DFT results

- Ti₂HgZnO₆ (R3): vdW-DF3-opt2 (remark: doubtful: the cell and its end members may not have kept one structure) mixing energy relative to ZnTiO₃ and HgTiO₃ in the R3̄ structure 15.54 meV atom⁻¹